{"compound": "a-InGaZnO₄ obtained at a quenching rate of 3 K ps⁻¹", "system": "O atom (bonded to 2 In, 1 Ga and 1 Zn; 3.72 Å from the defect) at interstitial H (charge -1; as H on metal; nearest metals Zn at 1.6 Å, Zn at 1.8 Å, Ga at 3.0 Å, Zn at 3.4 Å and Zn at 3.4 Å)", "method": "r2SCAN", "remark": "not checked against measurements; a learned potential made the glass; usually not the lowest form at this charge; includes a lasting rearrangement of the glass; without the cell's charged background, about 0.2 eV higher per unit of positive charge; with the core hole its sign may differ", "O 1s binding energy shift in the initial-state approximation, relative to the O mean in the pristine film [eV]": -0.04, "initial-state contribution to the O 1s binding energy shift, referenced to the same atom with no defect present [eV]": -0.01}